Formula & Theory & Remark & Result \\
\hline
O vacancy filled by one H in amorphous In-Hf-Zn oxide, In:Hf:Zn atomic ratio 3:1:2 & HSE06 (relaxed in HSE06) & a learned potential made the glass; not checked against measurements & standard deviation over vacancy sites of the energy change per H on trapping H from H$_2$ gas, charge 0 for the empty and +1 for the filled vacancy, Fermi level at the conduction band minimum (CBM) 0.54 eV; standard deviation over vacancy sites of the energy change per H on trapping H from H$_2$ gas, charge +2 for the empty and +1 for the filled vacancy, Fermi level at the conduction band minimum (CBM) 0.36 eV \\
H_O in a-InSiO (In:Si = 14:1) & HSE06 & a learned potential made the glass; not checked against measurements; only 6 of 12 sites gave a value & standard deviation over vacancy sites of the energy change per H on trapping H from H$_2$ gas, charge 0 for the empty and +1 for the filled vacancy, Fermi level at the conduction band minimum (CBM) 0.26 eV \\
H_O in a-InMgO (In:Mg = 5:1) & HSE06 (relaxed in HSE06) & a learned potential made the glass; not checked against measurements & standard deviation over vacancy sites of the energy change per H on trapping H from H$_2$ gas, charge 0 for the empty and +1 for the filled vacancy, Fermi level at the conduction band minimum (CBM) 0.22 eV; standard deviation over vacancy sites of the energy change per H on trapping H from H$_2$ gas, charge +2 for the empty and +1 for the filled vacancy, Fermi level at the conduction band minimum (CBM) 0.46 eV \\